r2SCAN meta-GGA run on RbTlC2O6 [R-3], neutral Tl vacancy, 40-atom cell finished: avg. 1NN radial relaxation around the defect (+ outward, − inward) = 0.214 Å, largest atomic shift in the host crystal = 0.259 Å
MS-B86bl run on ScHf4In5 [P4/mmm], neutral hafnium-on-scandium antisite defect (HfSc), 40-atom supercell finished: mean density of states in a window of roughly ±0.4 eV centred on EF = 0.676 states/eV per atom
N12 run on Ti3Pd2(101) slab [P4/mmm], 11.2 Å thick finished: mean density of states in a window of roughly ±0.2 eV centred on EF = 1.429 states/eV per atom, spin polarisation of the electronic states near the Fermi level = 2.72 %, maximum spin magnetic moment on a single atom = 0.480 μ_B
r2SCAN meta-GGA run on V2HfMoO8 [Cmm2], (100) surface, 9.8 Å film finished: mean density of states in a window of roughly ±0.2 eV centred on EF = 0.171 states/eV per atom, spin polarisation of the electronic states near the Fermi level = 91.79 %, maximum spin magnetic moment on a single atom = 1.808 μ_B